Simulation summary

With LDA on r2SCAN+rVV10 geometries, we obtain for a shorted capacitor of tetragonal (P4mm) BaTiO3 (001) between Ir(001) electrodes (16 cation planes thick, ending in TiO2 below and BaO above, fcc Ir strained to fit the film, abrupt single-domain model, at the top electrode) (remark: the same calculation in r2SCAN+rVV10 missed its lab check; a band edge may be pinned at the Fermi level; carriers spilled into the film in r2SCAN+rVV10, so barriers and fields reflect a pinned band edge, not the interface; includes any change in the interface's bonding) a change in the electron barrier on polarization switching (pointing away from the electrode minus toward it) of -0.77 eV.
With spin-polarized r2SCAN+rVV10 on geometries relaxed without spin, we obtain for a shorted AlN thin-film capacitor (wurtzite structure, (0001) orientation) with WN(0001) electrodes terminated by tungsten (8 cation planes thick, NiAs-type WN strained to fit the film, abrupt single-domain model) (remark: the same calculation in r2SCAN+rVV10 missed its lab check; includes any change in the interface's bonding) a change in the electron barrier on polarization switching (pointing away from the electrode minus toward it) of -0.74 eV.
Calculations on a wurtzite AlN(0001) capacitor with short-circuited Al(111) electrodes (6 cation planes thick, fcc Al strained to fit the film, abrupt single-domain model) with LDA on r2SCAN+rVV10 geometries (remark: the same calculation in r2SCAN+rVV10 missed its lab check; the film is so thin that its interfaces distort its middle; an electrode reconstructed; includes any change in the interface's bonding) yield a change in the electron barrier on polarization switching (pointing away from the electrode minus toward it) of -0.07 eV.
With TASK on r2SCAN+rVV10 geometries, we obtain for a shorted capacitor of polar (Pca21) ZrO2 (111) between Ir(111) electrodes (6 cation planes thick, fcc Ir strained to fit the film, abrupt single-domain model, polarization counted from cubic fluorite) (remark: the same calculation in r2SCAN+rVV10 missed its lab check; includes any change in the interface's bonding) a change in the electron barrier on polarization switching (pointing away from the electrode minus toward it) of -0.20 eV.
Calculations on a wurtzite Al0.67Sc0.33N(0001) capacitor with short-circuited Pt(111) electrodes (8 cation planes thick, ordered alloy with zigzag chains of the rarer cation, fcc Pt strained to fit the film, abrupt single-domain model, with Si in place of all the outermost cations at its top interface, at the top electrode) with LDA on r2SCAN+rVV10 geometries (remark: the same calculation in r2SCAN+rVV10 missed its lab check; an electrode reconstructed; includes any change in the interface's bonding) yield a change in the electron barrier on polarization switching (pointing away from the electrode minus toward it) of -0.65 eV.
With LDA on r2SCAN+rVV10 geometries, we obtain for a zero-bias MIM junction of FE Hf0.5Zr0.5O2(001) (Pca2_1) with W(110) on both sides (6 cation planes thick, ordered alloy, bcc W strained to fit the film, abrupt single-domain model, polarization counted from cubic fluorite) (remark: the same calculation in r2SCAN+rVV10 missed its lab check; the film is so thin that its interfaces distort its middle; includes any change in the interface's bonding) a change in the electron barrier on polarization switching (pointing away from the electrode minus toward it) of -0.21 eV.
With r2SCAN+rVV10, we obtain for a shorted capacitor of tetragonal (P4mm) PbZr0.5Ti0.5O3 (001) between Al(001) electrodes (17 cation planes thick, ending in PbO, ordered alloy, fcc Al strained to fit the film, abrupt single-domain model) (remark: this method missed its lab check; an electrode reconstructed; includes any change in the interface's bonding) a change in the electron barrier on polarization switching (pointing away from the electrode minus toward it) of 0.71 eV, a change in the electron barrier on polarization switching (pointing away from the electrode minus toward it, scaled to a thick film) of 0.76 eV and an effective screening length of 0.040 Å.
Calculations on a wurtzite Al0.67Sc0.33N(0001) capacitor with short-circuited Al(111) electrodes (8 cation planes thick, ordered alloy with zigzag chains of the rarer cation, fcc Al strained to fit the film, abrupt single-domain model, with 1/3 F added for each outermost cation at its top interface, at the top electrode) with PBEsol with a finer k-mesh on r2SCAN+rVV10 geometries (remark: the same calculation in r2SCAN+rVV10 missed its lab check; an electrode reconstructed; includes any change in the interface's bonding) yield a change in the electron barrier on polarization switching (pointing away from the electrode minus toward it) of 0.88 eV.